Calculated properties

crystal	symmetry	system	method	remark	result
Ge4SSe2Te	Pm	(001) plane strained biaxially by +2%	PBE0@PBE	-	computed band gap E_g 1.86 eV
SrFeCO2	P4/mmm	-1.5% uniaxial deformation along [001]	DFT-PBEsol	-	magnetization M 0.34 μB per atom
zinc blende MgSe	F-43m	-	PET-OMat-S (machine-learned potential)	-	cell volume per atom 27.0 Å^3/atom
BN	F-43m	-	DFT-PBE	-	electron effective mass 0.39 m₀
Au3Pd2Cu2Al2	P3m1	+0.75% uniaxial strain along [0001]	SevenNet-0 (machine-learned potential)	-	cell volume per atom 15.3 Å^3/atom
Li8TiGeO8	Amm2	-	DFT (LDA)	-	electron effective mass 0.92 m₀
Ru2CoIrSi8	R3m	-	DFT-PBEsol	-	D_calc 6.562 g/cc; avg. NN distance r_NN 2.374 angstrom; unit cell dimension a 3.800 angstrom; lattice constant c 41.16 angstrom; mean Ir-site bond distance (CN = 8) 2.460 angstrom
MgFeO3	R-3	(0001) plane strained biaxially by -1%	DFT-PBE	doubtful: the average over energy may be far from the value at the Fermi level itself, and can even change the other way	near-Fermi-level density of states (DOS, window half-width ≈ 0.2 eV) 0.589 states/eV per atom